DFT results

At the ωB97M-V//ωB97X-D3(BJ) level, the gas-phase dissociative electron attachment e⁻ + SiMe3(NEt2) → SiMe2(NEt2)⁻ + CH3 (remark: not checked against measurements) shows a 0 K thermochemical limit for the reaction of 3.01 eV. At the harmonic transition-state theory on optB88-vdW//rev-vdW-DF2 level, the reaction CHC(O)O* → CO2* + CH* on Cu(111) (remark: the same calculation in rev-vdW-DF2 missed its lab check on barriers) shows a log10 of the forward rate coefficient in s⁻¹ at 200 °C of 6.1, a log10 of the forward rate coefficient in s⁻¹ at 300 °C of 7.4, a log10 of the forward rate coefficient in s⁻¹ at 400 °C of 8.3 and a log10 of the reverse rate coefficient in s⁻¹ per surface site at 300 °C, for unit coverages of the reacting species of 5.0. According to RPBE//r²SCAN+rVV10, the etch step *RuOCl2 + *Cl → RuOCl3(g) (the Ru is an adatom, and takes Cl from the terrace) on Ru(0001) with 6.0×10¹⁴ Cl/cm² on its terrace (1.01 nm² cell) (remark: not checked against measurements; the open-shell product is less sure) has a reaction energy to the separated products of 1.76 eV, a product desorption energy of 1.62 eV and a product desorption energy from the most stable adsorption geometry found of 1.80 eV. At the HSE level, a C atom (bonded to 1 N at 1.52 Å and 3 Si at 1.96 to 1.99 Å; bonded to the added N; 1.3 Å into the 4H-SiC from the interface at the Si face (0001) of 4H-SiC) at a C dangling bond (backed by three C, a C on a Si site of the top layer) with N in place of the C (charge +1; spin moment 1 μB; 1.1 Å into the 4H-SiC from the interface at the Si face (0001) of 4H-SiC) in a stack of SiO2 on the polar faces of 4H-SiC (model 4) (remark: one small model of the interface) shows a ground-state intrinsic atomic orbital (IAO) charge on the carbon atom of -0.65 e. According to rev-vdW-DF2, *MoHO2F → *MoO2F + *H over Mo(110) (remark: this method missed its lab check) has a transition-state energy relative to the adsorbed reactant of 0.17 eV. According to CCSD(T)//ωB97X-D3(BJ), the gas-phase electron-impact dissociative ionization e + COF2 → FCO⁺ + F + 2e (remark: not checked against measurements) has a 0 K thermochemical limit for the reaction of 14.49 eV. At the optB88-vdW//rev-vdW-DF2 level, the reaction Rh(cod)* + O* → Rh(cyclo[CCH2CH2CHCHCH2CH2CH])* + OH* on Rh(211) (cod: 1,5-cyclooctadiene) (remark: this method puts whole depositions too far uphill) shows a reaction energy E_rxn, non-interacting separate adsorbates of -0.29 eV. At the LDA on r²SCAN+rVV10 geometries level, a wurtzite Al0.67Sc0.33N(0001) thin-film capacitor with its top and bottom Ta(110) electrodes shorted together (8 cation planes thick, ordered alloy with zigzag chains of the rarer cation, bcc Ta strained to fit the film, single domain) (remark: the same calculation in HSE06 missed its lab check; the electrode is strained by up to 5.2%; an interface reacted) shows an n-type Schottky barrier with polarisation pointing away from the interface of 0.63 eV, an electron Schottky barrier height with polarization pointing toward the interface of 0.69 eV, a hole Schottky barrier height with polarization pointing away from the interface of 2.14 eV and a hole barrier height for polarization directed toward the interface of 2.09 eV. According to r²SCAN+rVV10, the reaction SiH3* + H* → SiH2* + H2(g) (elimination from an adsorbed fragment; the group's H leaves with the other site's H, and its Si atom bonds to that site) at two neighbouring top atoms (Si-SiH3 and Si-H) on 4H-SiC(0001) slab with the remaining surface sites capped by H atoms (0.98 nm² cell) (remark: not checked against measurements) has a reaction energy to the separated products of 1.53 eV, a reaction energy (to the adsorbed products, before desorption) of 1.50 eV and a desorption energy of the gas-phase product of 0.03 eV. At the optB88-vdW//r²SCAN+rVV10 level, the reaction AcOH → OAc* + H* (by O-H scission, opening one of the surface's Si-N bonds; AcOH = acetic acid) on amorphous Si3N4 with 4.3 NH2 and 4.3 NH per nm² (1.16 nm² cell) (remark: not checked against measurements; its edge-sharing tetrahedra may be unusually reactive; one patch of a glass that a learned potential made; the slab has a lower form) shows a reaction energy before product desorption, relative to the separated reactants of -1.29 eV. According to LAK on r²SCAN geometries, an O atom (bonded to 3 In; 3.89 Å from the defect) at interstitial H (charge -1; as H on metal; nearest metals In at 1.9 Å, In at 1.9 Å, Zn at 2.8 Å, Zn at 2.9 Å and In at 3.1 Å) in amorphous In-Zn oxide (In:Zn = 5:1) (remark: such values missed their lab check; a learned potential made the glass; usually not the lowest form at this charge; includes a lasting rearrangement of the glass) has a NQCC C_Q for ¹⁷O of 4.25 MHz. At the r²SCAN level, near-interfacial V_O in an amorphous HfO2/SiO2 bilayer, both layers amorphous (1.5 Å into the amorphous SiO2 from interface 1, total charge +2, reaction: H in the O vacancy + H on a nearby anion → the vacancy + H2) (remark: one path at one site in one model; more than one step, with one saddle converged; the reactants have a lower arrangement; only H's modes are counted; not checked against measurements) shows a zero-point energy correction to the forward activation energy, with hydrogen of -0.115 eV, a change in forward barrier height due to zero-point energy, deuterated of -0.082 eV, a ZPVE correction to the reverse reaction barrier with H of 0.071 eV, a zero-point contribution to the barrier of the back reaction with deuterium of 0.050 eV, a ΔE_ZPE (reaction, H) of -0.186 eV and a ΔZPE of reaction for D of -0.131 eV.